Calculated properties

(101)-oriented SiO2 in the alpha-cristobalite phase with 4.9 surface F atoms per nm², etch step (*O)2SiF2 + CHF3(g) → (*O)SiF3 + *OCHF2 (CHF3 breaking the Si-O back bond; once the site has reacted with 1 HF), 1.63 nm² supercell / HSE06-D3(BJ)//r2SCAN+rVV10 / calculated initial thin-slab band gap including surface states 8.18 eV / position of the slab's highest filled level prior to reaction, with the vacuum level set to zero -10.2 eV / slab LUMO energy vs. vacuum before the reaction step -2.02 eV / calculated band gap of the thin slab at the transition state, including surface states 3.87 eV / calculated Eg of the thin slab with adsorbed products, surface states included 8.06 eV
amorphous Si3N4 surface terminated with 4.3 NH2 and 4.3 NH per nm², etch step (*N)3Si(NH2) + HCl(g) → (*N)3SiCl + NH3(g) (HCl replacing NH2), at the Si atom initially coordinated to four N atoms at 1.72, 1.75, 1.77 and 1.77 Å, breaking the 1.72 Å bond, 1.16 nm² supercell / HSE06-D3(BJ)//r2SCAN+rVV10 (remark: one patch of a glass that a learned potential made; one site of one small amorphous model; the saddle covers only a later part of the step; the surface is metastable, as it has a lower form) / calculated band gap of the thin slab at the transition state, including surface states 4.22 eV
otherwise H-passivated Si(110) surface, reaction CH3* + H* → CH4(g) (recombinative desorption) at two top atoms that surface each other across a trough (Si-CH3 and Ge-H), 1.25 nm² surface cell / HSE06-D3(BJ)//r2SCAN+rVV10 (remark: its k-points omit Γ, so the gap may be too wide) / calculated band gap of the thin slab before the reaction step (surface states included) 2.50 eV / ε_HOMO of the starting slab relative to the vacuum level -5.41 eV / energy of the slab's lowest unoccupied state relative to the vacuum level before reaction -2.92 eV / calculated thin-slab band gap including surface states at the transition state 1.87 eV / calculated band gap of the thin slab after the reaction step (surface states included, any gas-phase product removed) 1.42 eV / top of the slab's occupied states referenced to vacuum after the step once any gaseous product has left -5.24 eV
hydrogen-passivated Si(100)-2×1 surface with one hydrogen atom on each dimer atom, etch step (*Si)2(*SiH)SiH + H(g) → (*Si)(*SiH)SiH2 + *Si (H• breaking the Si-Si back bond; doped with P; P in place of a subsurface Si, two bonds from the site), 1.18 nm² supercell / HSE06-D3(BJ)//r2SCAN+rVV10 (remark: for very heavy doping, and the dopant's effect is uncertain by about 0.1 eV; its k-points omit Γ, so the gap may be too wide) / calculated Eg of the thin slab with adsorbed products, surface states included 1.36 eV
bare (10-10) surface of AlN, etch step *AlCl2 + HCl(g) → *AlCl2-Cl + H (on 1 N) (HCl splitting its H-Cl bond; once the site has reacted with 2 HCl), 0.93 nm² supercell / HSE06-D3(BJ)//r2SCAN+rVV10 (remark: the reference surface relaxed to a lower form; the site starts with other ligands than the equation's) / calculated initial thin-slab band gap including surface states 3.98 eV / position of the slab's highest filled level prior to reaction, with the vacuum level set to zero -7.36 eV / slab LUMO energy vs. vacuum before the reaction step -3.38 eV
Cl-covered Ge(111) with one adatom bound to each topmost Ge, etch step (*Ge)3GeCl + H2O(g) → (*Ge)3Ge(OH) + HCl(g) (H2O replacing Cl), 1.25 nm² supercell / HSE06-D3(BJ)//r2SCAN+rVV10 (remark: its k-points omit Γ, so the gap may be too wide) / calculated initial thin-slab band gap including surface states 1.72 eV / position of the slab's highest filled level prior to reaction, with the vacuum level set to zero -6.54 eV / slab LUMO energy vs. vacuum before the reaction step -4.81 eV / calculated band gap of the thin slab at the transition state, including surface states 1.73 eV / calculated thin-slab band gap including surface states after the reaction step and removal of any gaseous product 1.73 eV / top of the slab's occupied states relative to vacuum at the end of the step, with any evolved gas removed -6.47 eV
amorphous Si2N2O with 1.7 NH2, 3.4 OH and 3.4 NH per nm², etch step (*NH)2(*O)Si(OH) + HF(g) → (*NH)2(*O)SiF + H2O(g) (HF replacing OH), at the Si that starts bonded to O at 1.62, O at 1.66, N at 1.70 and N at 1.73 Å, whose 1.62 Å bond breaks, 1.18 nm² cell / HSE06-D3(BJ)//r2SCAN+rVV10 (remark: one patch of a glass that a learned potential made; one site of one small amorphous model; the surface is metastable, as it has a lower form) / calculated initial thin-slab band gap including surface states 5.19 eV / position of the slab's highest filled level prior to reaction, with the vacuum level set to zero -6.25 eV / slab LUMO energy vs. vacuum before the reaction step -1.06 eV
clean Si(001)-2×1, strained by −3.0% in its plane, reaction Sb (adatom) + Si (top layer) → Sb (top layer) + Si (adatom) (incorporation of an adatom), 2.22 nm² cell / r2SCAN+rVV10 (remark: its k-points omit Γ, so the gap may be too wide) / calculated gap of the thin slab with its surface states (with Sb as an adatom) 0.71 eV / calculated gap of the thin slab with its surface states (with Sb in the top layer, and the Si atom that it displaced as an adatom nearby) 0.78 eV